| Compound | Space group | Theory | Volume [A^3/atom] |
|---|---|---|---|
| KCaSb | #129 | DFT-r2SCAN | 39.0 |